First-principles data

formula	theory	remark	rate per path of descending the step by exchange (25 °C) [s⁻¹]	rate per path of descending the step by exchange (100 °C) [s⁻¹]	rate per path of descending the step by exchange (250 °C) [s⁻¹]	rate per path of descending the step by exchange (400 °C) [s⁻¹]
lone copper adatom at a B step on Cu(111) whose edge has tungsten in every second site	transition-state theory on RPBE with PBEsol's prefactor	the same calculation in r2SCAN+rVV10 missed its lab check on barriers; the added element's arrangement is assumed; the prefactor is assumed, and may be tenfold off; only a scale, as the barrier is under 3 kT	2.3e+11	3.6e+11	5.8e+11	7.7e+11